DFT results

| compound | system | method | remark | result |
|---|---|---|---|---|
| 6-cation-layer unsupported (101) slab of anatase TiO2 (space group I41/amd) | 2×1 cell, bare, doped with 1 N for O and 1 F for O per 39 Å² cell, dopants in the second cation layer | LDA on r²SCAN+rVV10 geometries | not checked against measurements | solution energy (taking up HF and NH3 and giving off H2O) 1.493 eV per N; change on doping in the vacuum-level step (face near the dopants minus far face) -0.15 eV |
| reaction Ru(cyclo[CCHCHCHCHCH])(chd)* → Ru(chd)* + cyclo[CCHCHCHCHCH]* on Al/Ru-terminated RuAl(110) | chd: 1,3-cyclohexadiene | harmonic transition-state theory on r²SCAN+rVV10//rev-vdW-DF2 | the same calculation in rev-vdW-DF2 missed its lab check on barriers; the slab's lower magnetic state isn't used | log10 of the backward rate constant in s⁻¹ (300 °C, per site at unit coverages) 3.8 |